DFT results

* LaCl$_3$(10-10) surface, reaction La(THF)2* + 3 Cl* → La vacancy + LaCl3(THF)2(g) at a top La atom (originally bonded to 8 Cl), 1.96 nm² surface cell: HSE06-D3(BJ)//r²SCAN+rVV10 (remark: not checked against measurements; a state may be metastable) desorption energy of the volatile etch product 4.47 eV